r2SCAN run on baddeleyite-type HfO₂, barium–tantalum defect pair (Ba_Hf–Ta_Hf), net charge -1 e (remark: such values missed their lab check) finished: initial-state O 1s core-level shift ΔEB with respect to the perfect crystal for the atom at 4.1 Å from the defect centre = -0.69 eV, initial-state O 1s core-level shift ΔEB with respect to the perfect crystal for the atom at 5.8 Å from the defect centre = -0.49 eV
r2SCAN run on monoclinic ZrO₂ (space group #14), carbon–niobium defect pair (C_O–Nb_Zr), net charge +3, at the O lattice position having 3 Zr atoms 2.05 to 2.16 Å away (remark: such values missed their lab check) finished: initial-state O 1s core-level binding energy shift relative to the pristine crystal for an atom 3.3 Å from the defect center (higher value of 2 inequivalent site types at that distance) = 0.87 eV, initial-state O 1s ΔBE referenced to the defect-free host (1 atom, distance to defect center 3.4 Å, algebraic minimum over 2 nonequivalent sites at that distance) = 0.48 eV, initial-state O 1s core-level binding energy shift relative to the pristine crystal for an atom 3.4 Å from the defect center (higher value of 2 inequivalent site types at that distance) = 0.59 eV, initial-state O 1s core-level shift ΔEB with respect to the perfect crystal for the atom at 3.5 Å from the defect centre = 0.50 eV